Simulation summary

Compound & Symmetry & System & Method & Remark & Result & experimental value \\
\hline
D019 Fe$_{3}$Ga & - & - & HSE06 & - & density of states within about 0.2 eV of the Fermi energy 0.369 states/eV per atom; spin polarization around the Fermi energy -42.39 %; largest single-site spin moment (m$_{max}$) 2.873 Bohr magnetons & Fe3Ga (Fm-3m): ordered moment = 2.18 μB (for Fe, 298 K, site D) \\
TiTaCo2 & P4/mmm & (110) surface, 4.0 Å film & HSE06 & - & vacuum work function 4.19 eV & - \\
AsOY & #44 & - & r2SCAN & - & density of states within about 0.2 eV of the Fermi energy 0.157 states/eV per atom & - \\
MoNbW$_{4}$ & #38 & - & r2SCAN & - & mean atomic volume 16.1 Å³/atom & - \\
CaMgYZn(110) surface & #216 & 5.2 Å film & MS1 & - & vacuum work function 3.12 eV & - \\
As$_{6}$LaY$_{5}$ & #12 & - & r2SCAN & - & length of lattice vector a 7.216 Å; b 12.50 Å; c 7.215 Å; D$_{calc}$ 5.594 g cm⁻³; average nearest-neighbour interatomic distance 2.909 Å; ∠(a, c) of the conventional cell 109.5 deg & - \\
AlCoHf(10$\bar{1}$0) surface & #189 & 5.9 Å film & BLYP & - & vacuum work function 3.28 eV & - \\
PtPd2Cu & Cmcm & (001) surface, 7.6 Å film & HSE12s & doubtful: it includes the strain energy of another functional's geometry & surface energy 1.53 J m⁻² & - \\
BaInIrZn & #160 & - & r2SCAN & - & length of lattice vector a 4.459 Å; c 18.22 Å & - \\
YSc2Pd3 & P4/mmm & (101) surface, 9.4 Å film & r2SCAN+SOC & - & density of states within about 0.2 eV of the Fermi energy 0.625 states/eV per atom & - \\
H$_{6}$LiNa$_{2}$Rh(110) surface & #225 & 10.2 Å film & WC & - & electron affinity χ 2.67 eV & - \\
Mg2AuAg & Fm-3m & (110) surface, 11.5 Å film & HSEsol & - & computed E$_{g}$ 0.00 eV & - \\
InPt$_{2}$SbSr(010) surface & #11 & 4.5 Å film & r2SCAN+SOC & - & vacuum work function 3.16 eV & - \\
In2Te5(II) & C2/c & - & PET-MAD-S 1.6+D3(BJ) (machine-learned potential) & - & formation energy from the elements -0.32 eV/atom & In2Te5 (phase not stated): formation enthalpy = -175.3 kJ/mol (298.15 K) \\
Al$_{3}$Co$_{3}$CuRu & #99 & neutral aluminum vacancy (V$_{\mathrm{Al}}$) (next to 9 Al, 1 Co and 4 Ru), 32-atom cell & HSE06 & - & density of states within about 0.4 eV of the Fermi energy 0.337 states/eV per atom; spin polarization around the Fermi energy -15.31 %; M$_{tot}$ per cell 20.04 Bohr magnetons; largest single-site spin moment (m$_{max}$) 2.184 Bohr magnetons & - \\
BaCu$_{2}$P$_{2}$ & #129 & - & PBEsol & - & density of states within about 0.2 eV of the Fermi energy 0.384 states/eV per atom; Hill-averaged shear modulus G$_{H}$ 51.44 GPa; polycrystalline Young's modulus (Hill) 129.4 GPa; C$_{11}$ 143.3 GPa; C$_{12}$ 69.47 GPa; C$_{13}$ 62.00 GPa & - \\
NiPS & #29 & neutral sulfur-on-phosphorus antisite defect (S$_{\mathrm{P}}$), 24-atom cell & optB88-vdW & - & density of states within about 0.4 eV of the Fermi energy 0.585 states/eV per atom & - \\
Ga$_{3}$LaNi(100) surface & #119 & 6.3 Å film & r2SCAN & doubtful & density of states within about 0.2 eV of the Fermi energy 0.557 states/eV per atom & - \\
FeAlGe & I4mm & neutral Al-on-Fe antisite, 27-atom cell & r2SCAN & doubtful: the average over energy may be far from the value at the Fermi level itself, and can even change the other way & density of states within about 0.4 eV of the Fermi energy 0.212 states/eV per atom; spin polarization around the Fermi energy 59.59 % & - \\
GaPd$_{4}$SnZn$_{2}$ & #123 & neutral gallium-on-zinc antisite defect (Ga$_{\mathrm{Zn}}$) (14-fold site), 32-atom cell & r2SCAN & doubtful: the average over energy may be far from the value at the Fermi level itself, and can even change the other way & density of states within about 0.4 eV of the Fermi energy 0.357 states/eV per atom & - \\
CoPd$_{2}$Ti$_{3}$ & #123 & - & SOGGA & - & density of states within about 0.2 eV of the Fermi energy 1.313 states/eV per atom; spin polarization around the Fermi energy 3.16 %; largest single-site spin moment (m$_{max}$) 0.285 Bohr magnetons & - \\
SbSr$_{4}$Te$_{3}$ & #221 & neutral strontium vacancy (V$_{\mathrm{Sr}}$) (next to 6 Te), 32-atom cell, from the pure elements & r2SCAN+SOC & - & E$_{f}$ 6.15 eV & - \\
OSbSe & #5 & two-dimensional (2D) nanosheet, 1 layer & HSE06+D3(BJ) & - & computed E$_{g}$ 2.10 eV & - \\
PdRhYZn(110) surface & #216 & 4.5 Å film & optB86b-vdW & - & computed E$_{g}$ 0.00 eV & - \\
Bi$_{2}$NiZr$_{4}$(101) surface & #140 & 4.6 Å film & r2SCAN & - & vacuum work function 3.83 eV & - \\
Ba$_{3}$Ge$_{2}$In$_{2}$ & #71 & - & PBEsol & - & mean atomic volume 33.2 Å³/atom & - \\
4Hb-TaS2 & P63/mmc & Gd substituting for Ta (site 2 of 2), 25% Gd & HSEsol & - & largest single-site spin moment (m$_{max}$) 7.006 Bohr magnetons & - \\
Ge$_{5}$S$_{2}$SeTe$_{2}$(010) surface & #8 & 5.9 Å film & PBEsol & - & ionisation energy 4.82 eV & - \\
BiIn$_{2}$Sb$_{3}$Te$_{9}$ & #1 & neutral tellurium vacancy (V$_{\mathrm{Te}}$) (site 7 of 9), 30-atom cell & rVV10 & - & density of states within about 0.4 eV of the Fermi energy 0.333 states/eV per atom & - \\
AuBi$_{2}$Sb(10$\bar{1}$0) surface & #166 & 3.7 Å film & PBEsol & - & surface energy 0.45 J m⁻² & - \\
CdCu$_{2}$In$_{2}$Se$_{5}$(010) surface & #8 & 6.2 Å film & HSE12 & - & electron affinity χ 4.58 eV & - \\
Ir$_{2}$Lu$_{5}$(001) surface & #15 & 7.0 Å film & HISS & - & vacuum work function 3.19 eV & - \\